First-principles data

HSE06 ΔSCF on r2SCAN+rVV10 geometries run on bare α-Al2O3(0001), surface Al atom (bonded to 3 O, and to Cl of the adsorbate; 0.4 Å above the adsorbate-free surface's top heavy atom; one of 3 alike) beside intact adsorbed HfCl4, coverage 0.73 per nm² (remark: its lab check passed, but had no case like this; its calibration, in a metal, may not carry over; at best metastable, as a reacted form is lower) finished: Al 2p3/2 core-level binding energy (CLBE, from the surface's pre-adsorption vacuum level, aligned to one measured peak) = 79.05 eV